Calculations on AlGaN2 in P4/mmm with r2SCAN+D3(BJ) yield an energy of mixing from AlN and GaN in the Fm-3m structure of 42.62 meV/atom.